fluorinated monoclinic HfO$_{2}$ (001) slab, 7.6 bridging F per nm², 1.9 O per nm² replaced by 2 F each, removal of one surface atom as HfF4(g), 1.05 nm² cell by rev-vdW-DF2//r2SCAN+rVV10 (remark: not checked against measurements; a rebuilt layer, which a real surface needn't reach; an upper bound; the starting surface has a lower form) → energy cost of removal at the easiest site found, with any ligands abstracted from the surface 4.34 eV
amorphous indium-zinc oxide (1:3 In:Zn), O atom (bonded to 4 Zn; 3.20 Å from the defect) at interstitial H (charge -1; as H on metal; nearest metals Zn at 1.6 Å, Zn at 1.7 Å, Zn at 2.8 Å, Zn at 3.1 Å and Zn at 3.2 Å) by DFT-r2SCAN (remark: not checked against measurements; a learned potential made the glass; usually not the lowest form at this charge; includes a lasting rearrangement of the glass; without the cell's charged background, about 0.2 eV higher per unit of positive charge; with the core hole its sign may differ) → O 1s XPS binding energy shift (initial-state approximation) referenced to the mean of all O sites in the defect-free film 0.18 eV, change in the atom's initial-state O 1s binding energy on introducing the defect 0.15 eV